Calculated properties

HSE06 gives an O vacancy holding one H in amorphous In-Ga-Zn oxide (In:Ga:Zn = 4:2:3) (Fermi level at the conduction band minimum, against ½O2 and ½H2) (remark: a learned potential made the glass; not checked against measurements; some of its traps are shallow in r2SCAN, and may ionise in a larger cell) a standard deviation over sites of the formation energy (charge -1) of 0.47 eV.